Formula & Symmetry & Case & Theory & Result \\
\hline
Ag2CuSn & P4/mmm & on the lattice of Pd2CuSn & DFT-LDA & mean density of states in a window of roughly ±0.2 eV centred on E_F 0.254 states/eV per atom; mean Fermi speed 11.79 10⁵ m/s \\
Co₃N & P6₃22, No. 182 & - & WC & mean density of states in a window of roughly ±0.2 eV centred on E_F 1.235 states/eV per atom; spin polarization near the Fermi level -46.14 %; maximum site-projected spin moment 0.901 μ_B \\
MnSr₂O₃ & Immm, No. 71 & - & HSE06 hybrid DFT & mean density of states in a window of roughly ±0.2 eV centred on E_F 0.078 states/eV per atom; spin polarization near the Fermi level -5.26 %; maximum site-projected spin moment 3.512 μ_B \\
VTiB₄ & Immm, No. 71 & - & optB88-vdW & mean density of states in a window of roughly ±0.2 eV centred on E_F 0.319 states/eV per atom \\